DFT results

MgZnFe2Pd12 (I4/mmm, #139) | GGA-PBEsol | ΔH_f: -0.2 eV atom⁻¹
Ta4Nb3C7 (R-3m, #166) | rMS-RPBEl (remark: doubtful: it includes the strain energy of another functional's geometry) | ΔH_f: -0.6 eV atom⁻¹
Y4Lu4C3N (C2/m) | BEEF-vdW (remark: doubtful: it includes the strain energy of another functional's geometry) | ΔH_f: -0.6 eV atom⁻¹
V2MoWO10 (P-4, #81) | BEEF-vdW (remark: doubtful) | ΔH_f: -2.2 eV atom⁻¹
Ti2MnTe6 (C2/m, #12), freestanding sheet, 1-layer slab | rVV10 | ΔH_f: -0.4 eV atom⁻¹
Cs2TaBrCl3I2 (Fmm2, #42) | r²SCAN+SOC | ΔH_f: -1.7 eV atom⁻¹
Mg2Cd5HgTe8 (Cm, #8) | SevenNet-0+D3(BJ) (machine-learned potential) | ΔH_f: -0.4 eV atom⁻¹
Hf2TiCu3Ga3 (Amm2, #38) | HSE | ΔH_f: -0.4 eV atom⁻¹